We ran Boltzmann equation in the hybrid HSE06, with Ag's mass set to 6.9 on AgAlTe2 (silver aluminum telluride) [#122] (temperature: 300, grain: 20, mass of: Ag, mass: 6.9) and found that its HSE06 mean phonon thermal conductivity κ_ph from the Boltzmann transport equation for 20 nm grains at 300 K with the mass of one atomic species altered is 1.50 W m⁻¹ K⁻¹.
We ran r2SCAN on HgMn2Te4 [Fd-3m] and found that its B_0 is 47 GPa.
We ran r²SCAN+rVV10 on PtAc2Se [#166] and found that its mass density is 9.62 g/cm3, its decomposition energy ΔE_d (compound minus competing phases) is 1 meV/atom, its cohesive energy is 5.82 eV atom⁻¹ and its DOS at E_F is 0.29 per eV per atom.
When D019 Fe3Ge [#194] is calculated with r2SCAN, the shear modulus μ is 57 GPa and the Young's modulus E is 151 GPa.
We ran r2SCAN on Fe7Mn6 [#139] and found that its net magnetization is 0.0 μ_B/atom.
We ran r2SCAN on Ga2GeTe [#122] and found that its average volume per atom is 27 Å³/atom.
We ran r²SCAN+rVV10 on GaGeI [#63] and found that its B_0 is 26 GPa.
When ordered BeGe0.5Si0.5P2 [#82] is calculated with HSE06, the calculated smallest direct band-gap energy E_g,dir is 1.92 eV.
When MoBi2O6 [#29] is calculated with G0W0 from r²SCAN, before the exciton, the calculated QP gap E_g (G₀W₀, no e–h interaction) is 3.73 eV.
When AlNd3Se6 [#36] is calculated with r²SCAN+rVV10, the mass density is 5.56 g/cm3 and the decomposition energy ΔE_d (compound minus competing phases) is 17 meV/atom.
When Tm3InN [Pm-3m] is calculated with r²SCAN+rVV10, the formation energy per atom is -1.3 eV atom⁻¹.
We ran r²SCAN+rVV10 on BiPr2Te [#141] and found that its formation energy per atom is -1.5 eV atom⁻¹.
We ran r²SCAN, intrinsic part, bands filled at 300 K on PtNiGe2 [#11] and found that its SHC for spin along the spin-current direction (r2SCAN) is 203 ħ/e S/cm and its spin Hall conductivity (r2SCAN) is 122 ħ/e S/cm.
We ran r2SCAN on Zn3Se2S [#9] and found that its mass density is 4.94 g/cm3, its decomposition energy ΔE_d (compound minus competing phases) is 5 meV/atom and its cohesive energy is 2.95 eV atom⁻¹.
We ran Meep, on r²SCAN on alpha-zirconium and found that its dense-line contrast of the mask is 92.6 % and its mask-induced best-focus difference between two pitches is 16.5 nm.
Measurements on ZnS (P63mc) find a band gap of 3.91 eV (2H, 2 K, gap at Gamma). When wurtzite ZnS [P63mc] is calculated with G0W0 with spin-orbit coupling, the calculated bandgap is 3.8 eV.